Hg2SeTe (P3m1)
functional: LDA
remark: doubtful: it includes the strain energy of another functional's geometry
energy of formation: -0.13 eV per atom

monoclinic CuInTe2 (C2/m)
functional: GGA-PBEsol
remark: doubtful: it includes the strain energy of another functional's geometry
energy of formation: -0.11 eV per atom
experimental value: CuInTe2 (I-42d): formation enthalpy = -107.1 kJ/mol

orthorhombic PbGe3S2Se2 (Imm2)
functional: rev-vdW-DF2
energy of formation: -0.34 eV per atom

Mg2Co3Ni3C2 (P4mm)
functional: r²SCAN
energy of formation: -0.05 eV per atom

trigonal SnSi2 (P3m1)
functional: GGA-PBEsol
energy of formation: 0.13 eV per atom

Sn6C5Ge (Cm)
functional: GGA-PBE
energy of formation: 0.76 eV per atom

tetragonal LaPbAlTiO6 (P42/mmc)
functional: MACE-MPA-0 (machine-learned potential)
energy of formation: -2.91 eV per atom

cubic InH3 (Pm-3m)
functional: revPBE
remark: doubtful: it includes the strain energy of another functional's geometry
energy of formation: 0.37 eV per atom

Zn6SSe2Te3 (P3m1)
functional: PET-OMat-S (machine-learned potential)
energy of formation: -0.57 eV per atom

tetragonal SnPbS4 (I-4)
functional: PET-OMAD-S (machine-learned potential)
energy of formation: -0.13 eV per atom

monoclinic ordered NbAs0.25P0.75 (Cc), Cc ordered phase, 38% dissimilar pairs
functional: GGA-PBE
energy of formation: -0.96 eV per atom

monoclinic MgSb2 (P21/m)
functional: PET-MAD-S 1.6 (machine-learned potential)
remark: doubtful: it relaxed to a cell whose proportions differ from the given one's by over 8%
energy of formation: -0.11 eV per atom

TiPtSiP (P4/nmm)
functional: MACE-MPA-0 (machine-learned potential)
energy of formation: -0.54 eV per atom

tetragonal ordered Hf0.5Ti0.5C (P4/mmm)
functional: PW91
energy of formation: -0.89 eV per atom

monoclinic MgZn2O3 (Cm), Cm ordered phase, 39% dissimilar pairs
functional: MACE-MPA-0+D3(BJ) (machine-learned potential)
energy of formation: -2.00 eV per atom

trigonal AgYSe2 (P3m1)
functional: GGA-PBEsol
energy of formation: -1.05 eV per atom